Calculated properties

CuNa3K3Br8 (space group C2/m, #12)
functional: r2SCAN+U+rVV10
computed electronic band gap: 1.15 eV